{"formula": "Al1 Au1 Ca1 Li1", "sg": "Cmc2_1", "case": "using the CaMgAuAl cell parameters", "xc": "GGA-PBEsol", "λep": 0.351, "electron mean free path λ (300 K) [nm]": 7.020}
{"formula": "S2 Se1 Te1 Zn4", "sg": "Pm", "xc": "vdW-DF3-opt1", "formation enthalpy [eV/atom]": -0.67}
{"formula": "Pt4 S1 Se3 Te4", "sg": "Cm", "xc": "r2SCAN+rVV10", "remark": "without LO-TO splitting", "ω_max(Γ) [cm-1]": 293}
{"formula": "Cr1 Si1 Y1", "sg": "P4/nmm", "xc": "GGA-PBEsol", "remark": "not the ground state; doubtful", "electronic density of states near the Fermi level (within about 0.2 eV) [states/eV per atom]": 1.179}